First-principles data

Q: What does DD-PBE0 on HSE06 geometries give for an Y substitutional on Al adjacent to an O vacancy (Y_Al–V_O) in α-alumina (space group R-3c, rhombohedral) (charge -1, spin 1/2, about C1 symmetry, nucleus: Al with 5 O at 1.88 to 2.07 Å, 2.87 Å from the atom with the most spin) (remark: the isotropic part lacks core polarization)?
A: The ²⁷Al Fermi contact coupling A_iso is 422 MHz and the ²⁷Al anisotropic hyperfine constant b (A∥ = a + 2b) is 15.4 MHz.

Q: What does r2SCAN on HSE06 geometries give for a Si substitutional on Al adjacent to an Al vacancy (Si_Al–V_Al) in wurtzite aluminum nitride (space group P63mc, hexagonal) (charge +1, spin 3/2, about C1 symmetry, nucleus: Al with 4 N at 1.87 to 1.89 Å, 4.64 Å from the atom with the most spin) (remark: the ground state is unsure; the isotropic part lacks core polarization)?
A: The ²⁷Al Fermi contact coupling A_iso is -9.38 MHz and the ²⁷Al anisotropic hyperfine constant b (A∥ = a + 2b) is 0.23 MHz.